Calculated properties

Task: estimate the HSE06 result for ordered GaP₀.₁₂₅As₀.₇₅Sb₀.₁₂₅ (Cm).
Answer: enthalpy of formation -0.42 eV/atom

Task: estimate the PBEsol result for V₄Cr₃Mo₂ (Cm).
Answer: enthalpy of formation -0.08 eV/atom

Q: What does SOGGA give for MgSc2Au (P4/mmm) (remark: doubtful: it includes the strain energy of another functional's geometry)?
A: The enthalpy of formation is -0.43 eV/atom.

Task: estimate the HSE06 result for BaSeAsPO₈ (Cm).
Answer: enthalpy of formation -1.74 eV/atom

Task: estimate the MS-PBEl result for RhPdAu₇ (Imm2) (remark: doubtful: it includes the strain energy of another functional's geometry).
Answer: enthalpy of formation 0.04 eV/atom

Task: estimate the vdW-DF result for In₃GaAl₃N₇ (Cm) (remark: doubtful: it includes the strain energy of another functional's geometry).
Answer: enthalpy of formation -0.69 eV/atom

Q: What does r2SCAN give for Sr₆PtBi₂ (P6̄2m)?
A: The enthalpy of formation is -0.81 eV/atom.

Task: estimate the PBEsol result for Na₂TiNi₂S₄ (C2/m).
Answer: enthalpy of formation -1.01 eV/atom

Q: What does r2SCAN give for Ba3La6CoCu2 (P-31m)?
A: The enthalpy of formation is 0.07 eV/atom.

Q: What does SevenNet-l3i5 (machine-learned potential) give for K₂Cd₂SSe₂ (C2/m)?
A: The enthalpy of formation is -0.91 eV/atom.

Q: What does HSE06 give for Pb4CdTe5 (C2/m)?
A: The enthalpy of formation is -0.45 eV/atom.

Q: What does HSE06 give for Sc₂TaC₂ (C2/c)?
A: The enthalpy of formation is -0.75 eV/atom.

Task: estimate the r²SCAN+rVV10 result for Ba₂Ca₄AlPb (P1̄) (remark: doubtful: it includes the strain energy of another functional's geometry).
Answer: enthalpy of formation -0.32 eV/atom

Q: What does PBEsol give for BaCa4TeSe4 (C2/m)?
A: The enthalpy of formation is -1.94 eV/atom.

Q: What does PET-OMat-S (machine-learned potential) give for ScCu₅ (F4̄3m)?
A: The enthalpy of formation is -0.16 eV/atom.

Task: estimate the r²SCAN+SOC result for AuInTe₂ (I4̄2m).
Answer: enthalpy of formation -0.32 eV/atom

Q: What does r2SCAN give for ordered ScSbSe₀.₂₅S₀.₇₅ (I4mm)?
A: The enthalpy of formation is -1.23 eV/atom.

Q: What does SevenNet-0 (machine-learned potential) give for a nanosheet of ordered Hf₀.₅Zr₀.₅STe (C2/m) (1 ML) (remark: doubtful: it includes the strain energy of another functional's geometry)?
A: The enthalpy of formation is -1.18 eV/atom.

Task: estimate the RPA@r²SCAN result for WNi2Ru2 (C2/m).
Answer: enthalpy of formation 0.06 eV/atom

Task: estimate the r2SCAN result for Be₂ZnCd₂SSe₄ (Cm).
Answer: enthalpy of formation -0.81 eV/atom

Task: estimate the BEEF-vdW result for PtCu₅ (C2/m) (remark: doubtful: it includes the strain energy of another functional's geometry).
Answer: enthalpy of formation -0.05 eV/atom

Task: estimate the HSE06 result for ordered Ta₁.₅Nb₁.₅B₄ (P1̄).
Answer: enthalpy of formation -0.90 eV/atom

Task: estimate the PBEsol result for In₄Ga₂ScAlO₁₂ (P1) (remark: doubtful: it relaxed to a cell whose proportions differ from the given one's by over 8%).
Answer: enthalpy of formation -2.08 eV/atom

Q: What does r²SCAN+D3(BJ)-ATM give for Zr₃C (R3̄m)?
A: The enthalpy of formation is -0.52 eV/atom.

Task: estimate the HSE06 result for Cd₂ZnS₂Te (Cm).
Answer: enthalpy of formation -0.72 eV/atom

Q: What does vdW-DF2 give for Pd₂Ge₃ (Pnma) (remark: doubtful: it includes the strain energy of another functional's geometry)?
A: The enthalpy of formation is -0.06 eV/atom.

Task: estimate the PET-OMat-S (machine-learned potential) result for CrMoCN (P3m1).
Answer: enthalpy of formation -0.24 eV/atom

Task: estimate the r2SCAN result for Al8SiCN4S2 (Amm2).
Answer: enthalpy of formation -0.86 eV/atom

Q: What does SevenNet-0 (machine-learned potential) give for Y₃In₂N₅ (Immm)?
A: The enthalpy of formation is -0.96 eV/atom.

Q: What does mBEEF give for Ta₂Ru₅Co (P4/mmm) (remark: doubtful: it includes the strain energy of another functional's geometry)?
A: The enthalpy of formation is -0.19 eV/atom.

Task: estimate the HSE06 result for TiBiSe₂ (P6̄m2) (remark: doubtful: it includes the strain energy of another functional's geometry).
Answer: enthalpy of formation -0.88 eV/atom

Q: What does LDA give for Y4RuCu3 (P4/mmm) (remark: doubtful: it includes the strain energy of another functional's geometry)?
A: The enthalpy of formation is -0.21 eV/atom.